PBE0-D3(BJ)/SMD//B3LYP-D4 with no outer waters gives the complexation of aqueous [MoF2(OH)2(H2O)2] by HF to form [MoF3(OH)(H2O)2] with loss of H2O (remark: not checked against measurements, and ωB97M-V/SMD's mean absolute error on binding constants is 8.1 log units) a log K at 25 °C of 6.0.

r²SCAN-D4/SMD//B3LYP-D4 with no outer waters and a literature proton hydration energy gives the H⁺-consuming complexation of aqueous [Sn(OH)4(H2O)2] by NO3⁻ yielding [Sn(NO3)(OH)3(H2O)2] and H2O (ligand, in any protonation state: nitrate) (remark: not checked against measurements, and ωB97M-V/SMD's mean absolute error on binding constants is 8.1 log units) a log K at 25 °C of 1.7.

PBE0-D3(BJ)/SMD//B3LYP-D4 with no outer waters gives the aqueous equilibrium [WO2F2(OH)2]²⁻ + HF ⇌ [WO2F3(OH)]²⁻ + H2O (remark: not checked against measurements, and ωB97M-V/SMD's mean absolute error on binding constants is 8.1 log units) a log K at 25 °C of 8.8.

PBE0-D3(BJ)/SMD//B3LYP-D4 with 12 explicit outer waters predicts that the aqueous-phase conversion of [Si(C6H4O2)2(OH)2]²⁻ to [Si(C6H4O2)3]²⁻ with uptake of one C6H6O2 and release of 2 H2O (ligand, in any protonation state: catecholate) (remark: not checked against measurements, and ωB97M-V/SMD's mean absolute error on binding constants is 1.8 log units) has a log K at 25 °C of 9.9.

DLPNO-CCSD(T)/CBS//B3LYP-D4 plus ωB97M-V/SMD solvation with no outer waters predicts that the complexation of aqueous [Si(OH)4] by C6H5NO2 to form [Si(C6H4NO2)(OH)3] with loss of H2O (ligand, in any protonation state: picolinate) (remark: not checked against measurements, and ωB97M-V/SMD's mean absolute error on binding constants is 8.1 log units) has a log K at 25 °C of -3.4.

ωB97M-V/SMD//B3LYP-D4 with no outer waters gives the aqueous equilibrium [Zr(OH)2(H2O)6]²⁺ + C2H2O4 ⇌ [Zr(C2O4)(H2O)6]²⁺ + 2 H2O (ligand, in any protonation state: oxalate) (remark: not checked against measurements, and ωB97M-V/SMD's mean absolute error on binding constants is 8.1 log units) a log K at 25 °C of 10.6 and a standard Gibbs free energy of reaction at 25 °C of -60.7 kJ mol⁻¹.

PBE0-D3(BJ)/SMD//B3LYP-D4 with 12 explicit outer waters predicts that the reaction of [Sn(OH)4(H2O)2] with C2H5NO2 in water to give [Sn(C2H4NO2)(OH)3(H2O)] and 2 H2O (ligand, in any protonation state: glycinate) (remark: not checked against measurements, and ωB97M-V/SMD's mean absolute error on binding constants is 1.8 log units) has a log K at 25 °C of 4.4.

PBE0-D3(BJ)/SMD//B3LYP-D4 with 12 explicit outer waters gives the aqueous equilibrium [WO2(C2H3O2)(OH)3]²⁻ + C2H4O2 ⇌ [WO2(C2H3O2)2(OH)2]²⁻ + H2O (ligand, in any protonation state: acetate) (remark: not checked against measurements, and ωB97M-V/SMD's mean absolute error on binding constants is 1.8 log units) a log K at 25 °C of 4.9.

LC-ωPBE-D3(BJ)/SMD//B3LYP-D4 with no outer waters gives the reaction of [Ti(OH)4(H2O)2] with C3H4O4 in water to give [TiO(C3H2O4)(H2O)3] and 2 H2O (ligand, in any protonation state: malonate) (remark: not checked against measurements, and ωB97M-V/SMD's mean absolute error on binding constants is 8.1 log units) a log K at 25 °C of 10.4.

LC-ωPBE-D3(BJ)/SMD//B3LYP-D4 with no outer waters predicts that the formation of [MoO3(C2H2O3)]²⁻ from [MoO4]²⁻ and C2H4O3 in aqueous solution with release of H2O (ligand, in any protonation state: glycolate) (remark: not checked against measurements, and ωB97M-V/SMD's mean absolute error on binding constants is 8.1 log units) has a log K at 25 °C of 6.2.

LC-ωPBE-D3(BJ)/SMD//B3LYP-D4 with no outer waters gives MoO2(OH)2(H2O) + C6H6O = MoO2(C6H5O)(OH)(H2O)2 (aqueous) (ligand, in any protonation state: phenolate) (remark: not checked against measurements, and ωB97M-V/SMD's mean absolute error on binding constants is 8.1 log units) a log K at 25 °C of -3.0.

ωB97M-V/C-PCM//B3LYP-D4 with no outer waters gives the reaction of [Ti(OH)4(H2O)2] with C7H6O3 in water to give [Ti(C7H4O3)(OH)2(H2O)2] and 2 H2O (ligand, in any protonation state: salicylate) (remark: not checked against measurements, and ωB97M-V/SMD's mean absolute error on binding constants is 8.1 log units) a log K at 25 °C of 6.3.